DFT results

HfO2 [P42/nmc], interstitial Ni | DFT (r2SCAN) (remark: this charge state isn't settled) | d_min(Ni–O), q = +4: 1.84 Å
monoclinic ZrO2 [P21/c], interstitial Ni | hybrid DFT (HSE06) | d_min(Ni–O), q = +3: 1.78 Å | d_min(Ni–O), q = +2: 1.84 Å | d_min(Ni–O), q = +1: 1.97 Å | d_min(Ni–O), q = 0: 1.87 Å